Simulation summary

With r²SCAN+rVV10, we obtain for non-crystalline Si0.87Al0.13O1.766N0.113 (remark: a learned potential made the glass; this method failed its lab check; its conductivities tend to be low) a thermal conductivity at 300 K from Allen-Feldman theory of 0.955 W m-1 K-1 and a thermal diffusivity at 300 K of 0.538 mm²/s. With r²SCAN+rVV10, we obtain for non-crystalline 76.5ZrO2·23.5La2O3 (remark: a learned potential made the glass) an electronic dielectric constant of 4.42 and a static dielectric constant ε_0 of 23.3. Calculations on non-crystalline Ge11As6Sb12Te71 with r²SCAN+rVV10 (remark: a learned potential made the glass; this method failed its lab check; its conductivities tend to be low) yield an Allen–Feldman κ at 600 K of 0.149 W m-1 K-1. With r2SCAN, we obtain for non-crystalline 73.6SiO2·16.5TiO2·5.5Al2O3·4.4P2O5 (remark: a learned potential made the glass) a static dielectric constant ε_0 of 5.321. With r²SCAN+rVV10, we obtain for amorphous Zn74Ge26 oxide (remark: a learned potential made the glass) an amorphous limit of thermal conductivity (Cahill–Pohl) at 300 K of 0.92 W m-1 K-1, a Cahill minimum lattice thermal conductivity κ_min at high temperature of 1.0 W m-1 K-1, a longitudinal sound velocity of 4.96 km/s and a v_T of 2.48 km/s. Calculations on non-crystalline Ge32Si9Sb9Se32S18 with r²SCAN+D3 (remark: a learned potential made the glass) yield a computed bandgap without tail states of 1.496 eV. With r2SCAN, we obtain for a-Cr50Al25C25 (at.%) (remark: a learned potential made the glass) a Kubo–Greenwood electrical resistivity at 300 K of 222 micro-ohm cm. With r2SCAN, we obtain for non-crystalline 52.9SiO2·19.9Sc2O3·14.7Y2O3·12.5Al2O3 (remark: a learned potential made the glass) a formation energy of -3.340 eV atom⁻¹.